{"compound": "aminated monoclinic HfO2(001) slab with 3.8 NH2 and 3.8 OH per nm², both in bridge sites", "system": "Cl atom (bonded to Mo) of intact adsorbed MoO2Cl2, areal coverage of 0.95 per square nanometer", "method": "r2SCAN ΔSCF on r2SCAN+rVV10 geometries", "remark": "its lab check passed, but had no case like this; the surface is metastable, as it has a lower form", "Cl 2p3/2 core-level binding energy (CLBE, from the surface's pre-adsorption vacuum level, aligned to one measured peak) [eV]": 203.41}